Simulation summary

monoclinic gallia, complex of indium substituting for gallium and fluorine substituting for oxygen (In_Ga–F_O), charge +1, on the Ga site with 6 O at 1.94 to 2.07 Å and the O site with 3 Ga at 1.84 to 1.94 Å, atom: F with 2 Ga at 1.93 to 2.19 Å and 1 In at 2.23 Å, part of the defect
functional: HSE06 ΔSCF on r2SCAN geometries
remark: such values missed their lab check, which had only other elements
F 1s XPS chemical shift vs. F on the O site (q = +1): 0.12 eV

gas-phase dissociative ionization e⁻ + YCp2(SiH3) → YCp2⁺ + SiH3 + 2 e⁻
functional: PBE0-D3(BJ)//ωB97X-D3(BJ)
remark: not checked against measurements
reaction threshold energy from thermochemistry at 0 K: 7.49 eV

Si(100)-(2×1):H,OH with one of each on every dimer and all OH along the same edge of the row, C atom (in C12H31MoN4; bonded to 3 H and N; C-N 1.47 Å; one of 2 alike) of reacted Mo(NtBu)2(NMe2)2 (turned into C12H31MoN4 (with H from the slab, on O)), surface coverage 0.42 nm⁻²
functional: HSE06 ΔSCF on r2SCAN+rVV10 geometries
remark: its lab check passed, but had no case like this; the surface is metastable, as it has a lower form; other products may be lower
C 1s core-level binding energy (CLBE, from the surface's pre-adsorption vacuum level, aligned to one measured peak): 290.00 eV

C (carbon) (space group Fd-3m, cubic), niobium at a substitutional site (Nb_C), charge 0, spin 1/2, about D2d symmetry, nucleus: C with 3 C at 1.49 to 1.50 Å and 1 Nb at 1.89 Å, 1.89 Å from the atom with the most spin, mean of 4 alike
functional: r2SCAN on HSE06 geometries
remark: in a test radical the isotropic part was over 25% off the all-electron value
carbon-13 contact hyperfine coupling: -10.7 MHz
¹³C anisotropic hyperfine parameter b (A∥ = a + 2b): -0.73 MHz

Mo3Si (trimolybdenum silicide) (space group Pm-3n, cubic), gallium substituting for silicon (Ga_Si), element-rich limits at μ_i = μ_i(pure element) or where a vacancy formation energy reaches zero, other compounds neglected
functional: optB86b-vdW on r2SCAN geometries
remark: not checked against measurements
dissolution energy of Ga from bulk Ga (Mo-rich): -0.70 eV
dissolution energy of Ga from bulk Ga (Si-rich): 0.53 eV

Ru2Al3 (space group I4/mmm), P migration by the interstitial mechanism, at the highest saddle for diffusion within the (001) plane, P next to 3 Al and 2 Ru, host Al displaced off the lattice sites
functional: DFT-r2SCAN
partial charge on phosphorus from Bader analysis: -0.92 e
V_Bader(P): 14.7 Å³

diffusion of the pair of substitutional Cl and a vacancy on Al sites along the Σ3 (112)[1-10] symmetric tilt grain boundary in L12 Al3Sc
functional: RPBE
remark: not checked against measurements
diffusion barrier along [1-10]: 1.70 eV
diffusion barrier along [11-1]: 1.64 eV
excess migration barrier over bulk for the easiest direction: 0.23 eV
migration barrier in the easiest direction minus the bulk's, plus the segregation energy: -1.16 eV

melt-quenched amorphous InGaZnO4 (quench rate 3 K/ps), In atom (bonded to 6 O; 3.73 Å from the defect) at an O vacancy (charge +2; the missing O was bonded to 2 In, 1 Ga and 1 Zn; nearest metals Zn at 2.3 Å, Ga at 2.3 Å, In at 2.4 Å, In at 2.4 Å and Zn at 3.7 Å)
functional: LAK on r2SCAN geometries
remark: such values missed their lab check, which had only other elements; a learned potential made the glass
C_Q (e²qQ/h) of ¹¹⁵In: -269 MHz

As replacing Ga near the interface between pseudomorphic In0.5Ga0.5As and the InP(001) substrate, 5.2 Å into the In0.5Ga0.5As from interface 1, at a site bonded to 4 As, Fermi level at the VBM of In0.5Ga0.5As, against grey As and α-Ga
functional: DFT-r2SCAN
remark: one site in one model; not checked against measurements
E_form(q = +2): 1.97 eV
E_form(q = +1): 1.92 eV
E_form(q = 0): 2.17 eV

non-crystalline In–Ga–Zn oxide with [In]:[Ga]:[Zn] = 3:1:1, In atom (neighbours O at 2.13, 2.14, 2.17 and 2.38 Å; nearest metal Zn at 3.06 Å; 2.32 Å from the defect) with the most spin in its sphere at an O vacancy holding one H (charge 0; as H on metal; the missing O was bonded to 2 In and 2 Zn; nearest metals Zn at 1.9 Å, In at 2.3 Å, In at 2.3 Å, Zn at 2.5 Å and Zn at 3.1 Å)
functional: LAK on r2SCAN geometries
remark: a learned potential made the glass; it may ionize in a larger cell; this form is never the stable one in HSE06
s-orbital spin population in the atom's PAW sphere: 0.160 electrons
p contribution to the atom's net spin in its projector augmented-wave (PAW) sphere: 0.085 electrons
d-projected spin population within the atomic PAW sphere: -0.001 electrons

initially bare InP(110), after adsorbing 16.3 O per nm², 1.47 nm² cell
functional: r2SCAN+rVV10
remark: a rebuilt layer, which a real surface needn't reach; from a provisional projection
avg. ICOHP (In–P back bonds, intact), before modification, surface In binding 1 added O: -4.35 eV
mean ICOHP of the intact In–P back bonds after modification, for surface In bonded to 1 added O: -4.56 eV

gas-phase dissociative electron attachment e⁻ + SeMe(OSiMe3) → SeMe + OSiMe3⁻
functional: PBE0-D3(BJ)//ωB97X-D3(BJ)
remark: not checked against measurements
reaction threshold energy from thermochemistry at 0 K: -0.04 eV

sapphire (aluminium oxide), complex of germanium substituting for aluminum and gallium substituting for aluminum (Ge_Al–Ga_Al), charge 0, spin 1/2, about C3 symmetry, nucleus: Al with 6 O at 1.84 to 1.98 Å, 3.59 Å from the atom with the most spin, mean of 3 alike
functional: r2SCAN on HSE06 geometries
remark: this charge is never the stable one
²⁷Al quadrupolar coupling constant: 2.26 MHz
site spin magnetisation (Voronoi-cell integration): 0.002 electrons

antipolar Hf0.5Zr0.5O2 (orthorhombic, Pbca, No. 61) with site occupancies of 6.25% Y (cation) and 3.12% H (anion), unstressed, disorder represented by a single Hf15Zr15Y2O62H2 quasirandom cell
functional: r2SCAN+rVV10
effective coordination number of Y: 6.9
average bond length l_av of Y: 2.253 Å
effective coordination number of Hf: 6.9
average bond length l_av of Hf: 2.132 Å
effective coordination number of Zr: 6.8
average bond length l_av of Zr: 2.148 Å

hydroxyl-terminated wurtzite ZnO(0001) with bridging OH at a surface density of 5.6 nm⁻², surface O atom (bonded to H and Zn, and to Al of the adsorbate; 0.6 Å above the adsorbate-free surface's top heavy atom; one of 2 alike) beside intact adsorbed AlCl3, surface coverage 0.92 nm⁻²
functional: PBEsol ΔSCF on r2SCAN+rVV10 geometries
remark: its lab check passed, but had no case like this; the slab has an unscreened polarization field; partly dissociated, with a bond stretched by over 18%; the slab's own field lowers the top's lines by roughly 0.2 eV against the substrate's; at best metastable, as a reacted form is lower; a bond of the surface opens
O 1s core-level binding energy (CLBE, from the surface's pre-adsorption vacuum level, aligned to one measured peak): 535.31 eV
O 1s CLS relative to the substrate component: 1.78 eV

the aqueous cleavage of the Si-Si bond of SiH3-SiH3 (a cluster model of silicon) by HF2⁻, 1 further explicit water, etchant at 1 mol/L, associative path
functional: ωB97M-V/C-PCM//B3LYP-D4
remark: this method missed its lab check; with so few waters the barrier may be far off
Gibbs free energy barrier at 25 °C (largest rise from the reactants or any preceding minimum): 94.0 kJ mol⁻¹
log10 of the reaction rate per bond in 1/s from the Eyring equation at 25 °C with 1 M etchant: -3.7

Cu transport along the Σ9 (221) symmetric [1-10]-tilt grain boundary in face-centered cubic Ir
functional: DFT-PBEsol
remark: the same calculation in r2SCAN missed its lab check
diffusion activation energy along [1-10], including any defect formation: 2.44 eV
diffusion activation energy along [11-4], including any defect formation: 3.13 eV
activation energy in the easiest direction minus the bulk value: -1.92 eV
effective boundary activation energy with segregation, Q_gb + E_seg, minus the bulk activation energy (lowest-Q direction): -2.14 eV

non-crystalline In–Ga–Zn oxide with [In]:[Ga]:[Zn] = 4:1:1, In atom (neighbours O at 2.09, 2.11, 2.16 and 2.25 Å; H at 1.77 Å; nearest metal In at 3.21 Å; 1.77 Å from the defect) at interstitial H (charge -1; as H on metal; nearest metals In at 1.8 Å, Zn at 2.0 Å, In at 2.6 Å, Ga at 3.0 Å and Ga at 3.2 Å)
functional: HSE06 on r2SCAN geometries
remark: such values missed their lab check, which had only other elements; a learned potential made the glass; usually not the lowest form at this charge
C_Q (e²qQ/h) of ¹¹⁵In: -372 MHz
η_Q: 0.81

Ni-doped Σ17(410)[001] symmetric tilt grain boundary in fcc Cu, solute at the Cu site with the most free volume, 1 atom per 0.79 nm²
functional: DFT-r2SCAN
remark: this method missed its lab check
energy of the segregated solute minus that of the solute on a substitutional site in bulk Cu: 0.25 eV

gaseous MnC12H17N3 in the saturated vapor over solid Mn2(C7H12N3)2(C5H5)2 (C7H12N3 has SMILES C1CN=C2[N-]CCCN2C1), molecular crystal, space group P-1, 1 formula unit per primitive cell
functional: PBE0-D4//rev-vdW-DF2
remark: the same calculation in rev-vdW-DF2 missed its lab check on differences between like compounds; melting and decomposition are ignored; this method overstates metal-organics' vapor pressures, on average over tenfold; the crystal's bond lengths may be wrong, to judge by measurements; a very soft mode may overstate the entropy and pressure
mole fraction at the temperature giving a vapor pressure of 1 Torr: 0.075

gas-phase dissociative electron attachment e⁻ + Mo(NtBu)Me → MoMe + NtBu⁻
functional: CCSD(T)//ωB97X-D3(BJ)
remark: not checked against measurements; some of this molecule's thresholds have a large triples correction
reaction threshold energy from thermochemistry at 0 K: 4.15 eV

the gas-phase ion-pair formation e⁻ + V(iPr)Cl3 → V(iPr)Cl2⁺ + Cl⁻ + e⁻
functional: CCSD(T)//ωB97X-D3(BJ)
remark: not checked against measurements; some of this molecule's thresholds have a large triples correction
reaction threshold energy from thermochemistry at 0 K: 7.87 eV

amorphous indium gallium oxide with an atomic In:Ga ratio of 1:5, Ga atom (neighbours O at 1.90, 1.91, 1.92, 1.93 and 1.96 Å; nearest metal Ga at 2.89 Å), non-defective cell, melt-quench realization 8
functional: LAK ΔSCF on r2SCAN geometries
remark: not checked against measurements; a learned potential made the glass
core-electron binding energy shift ΔCEBE of Ga 2p from the Ga mean in the defect-free film: -0.25 eV

thermal ALD of W on W(110) from WCl6, then H2O, doses: 10 Pa for 2 s then 100 Pa for 10 s, with 5 s purges
functional: a mean-field microkinetic model on optB88-vdW//rev-vdW-DF2 (worse than guessing on published processes)
remark: this model missed its lab check; saturation is unsure, as dense layers rebuild the surface; no growth of W, with solid W17O47 favoured; that may be false, as this functional puts deposition too far uphill
net number of W atoms deposited per unit area per cycle at 200 °C: 0.00 atoms/nm²
net number of W atoms deposited per unit area per cycle at 300 °C: 0.00 atoms/nm²
net number of W atoms deposited per unit area per cycle at 400 °C: 0.00 atoms/nm²

Ni3Si (trinickel silicide) (space group Pm-3m, cubic), gallium impurity atoms dissolved, element-rich limits at μ_i = μ_i(pure element) or where a vacancy formation energy reaches zero, other compounds neglected
functional: PBEsol on r2SCAN geometries
remark: the same calculation in r2SCAN missed its lab check; this route is in doubt
Q (V_Ni mechanism, equilibrium, Ni-rich, from the most stable site): 4.07 eV
activation energy for Ni-vacancy-mediated diffusion at equilibrium under Si-rich conditions, referenced to the most stable site: 1.87 eV

bare AlN(10-10), C atom (in C5H2F5O2; bonded to 3 F and C) of reacted hexafluoroacetylacetone (enol) (split into C5H2F5O2 (on Al and N) and F (on Al)), coverage 1.08 per nm²
functional: r2SCAN ΔSCF on r2SCAN+rVV10 geometries
remark: its lab check passed, but had no case like this; other products may be lower; less sure, as electrons probably drifted into a level that the hole pulls down
C 1s core-level binding energy (CLBE, from the surface's pre-adsorption vacuum level, aligned to one measured peak): 297.28 eV

hydrogenated amorphous silicon, with 10% H (modelled as H12Si108), reaction Si-H + HCl → Si-Cl + H2 of one molecule with one Si-H bond, at one 1.5 Å bond picked as typical, with the attacked Si bonded to H at 1.50, Si at 2.38, Si at 2.39 and Si at 2.41 Å, and the leaving H to 1 Si, in the product
functional: r2SCAN+rVV10
remark: a learned potential made the glass
atoms-in-molecules (AIM) charge on the Si undergoing attack: 0.41 e
AIM charge on the chlorine atom from the reactant molecule: -0.78 e

acid hydrolysis of the Si–Si bond in the silicon cluster model Si(SiH3)3-SiH3 by H3O⁺ in aqueous solution, 3 extra explicit H2O, [etchant] = 1 M, dissociative mechanism
functional: LC-ωPBE-D3(BJ)/SMD//B3LYP-D4
remark: this method missed its lab check; probably too high, as the hydronium must stay beside the bond
Gibbs free energy of the reactant complex relative to the separated reactants at 25 °C: 33.7 kJ mol⁻¹
Gibbs energy of the first transition state relative to the separated reactants (Si-Si breaks and 2 H transfers, 25 °C): 216.9 kJ/mol
Gibbs free energy of the intermediate (bond cleaved, nothing in its place) relative to the separated reactants at 25 °C: 184.5 kJ mol⁻¹
free energy of the Si–O bond-forming/H-transfer transition state TS2 at 25 °C relative to the reactants at infinite separation: 196.2 kJ mol⁻¹
Gibbs free energy change from the separated reactants to the product complex at 25 °C: 18.1 kJ mol⁻¹

Mo diffusion in bulk hcp Ru
functional: DFT-r2SCAN
remark: this method missed its lab check
substitutional Mo energy relative to the most stable Mo site there: 0.00 eV
energy of the Mo–vacancy pair on the Ru lattice sites above the Mo ground-state configuration there: 2.81 eV

In monomer at a close-packed step on Pt(100)
functional: RPBE
remark: the same calculation in r2SCAN+rVV10 missed its lab check on metal adatoms
adsorption energy at the step foot, relative to the free atom (negative = bound): -3.785 eV

HfN (hafnium mononitride) (space group Fm-3m, cubic), germanium impurity atoms dissolved, element-rich limits at μ_i = μ_i(pure element) or where a vacancy formation energy reaches zero, other compounds neglected
functional: DFT-r2SCAN
remark: not checked against measurements
activation energy for interstitial diffusion at equilibrium under Hf-rich conditions, referenced to the most stable site: 8.95 eV
activation energy for interstitial diffusion at equilibrium under N-rich conditions, referenced to the most stable site: 8.07 eV

O diffusion along the coincidence interface of Cu(111) with O-terminated α-quartz SiO2(0001), matched at 4:1 surface cells, rotated by 0°, SiO2 strained by 2.8% and 2.8%
functional: DFT-PBEsol
remark: the same calculation in r2SCAN missed its lab check; an idealized interface
ΔE_seg (reference: most stable solute site in bulk Cu, negative = segregation favored): -1.29 eV